Calculated properties

We ran HSE03 on a film, in (110) orientation, of CuZnO2 (~8 Å thick ({110} of the parent tetragonal lattice), outermost Cu replaced by Pb) and found that its maximum spin magnetic moment on a single atom is 0.619 μB.

When the (100) surface of GeSi5 in I-4m2 (5.9 Å thick hydrogen-passivated film) is calculated with HSE06@PBE, the VBM depth below vacuum is 5.2 eV.

We ran PBE+D3(BJ) on a two-dimensional crystal of TaSnS2Se2 in P2/m (1L) and found that its ⟨d_NN⟩ is 2.557 angstrom, its separation of the outermost nuclei along the surface normal is 3.233 angstrom, its lattice constant a is 3.552 angstrom and its cell parameter along the b axis is 6.648 angstrom.

When YTaBr7Cl in P1 is calculated with SevenNet-l3i5+D3(BJ) (machine-learned potential), the Voigt–Reuss–Hill shear modulus is 5.36 GPa, the Hill Young's modulus E_H is 14.03 GPa, the highest Γ-point phonon frequency of the simulation cell is 295.5 cm^-1, the mixing enthalpy with respect to P2 YTaCl8 and P2 YTaBr8 is -2.458 meV/atom and the Poisson's ratio (Hill) is 0.308.